With r²SCAN with semicore states, we obtain for an O atom (bonded to 3 Ga and 1 Zn at 1.96 to 2.01 Å) in amorphous 1:4:1 indium-gallium-zinc oxide (defect-free, quenched sample 5) (remark: such values missed their lab check; a learned potential made the glass) a NQCC C_Q for ¹⁷O of -2.80 MHz.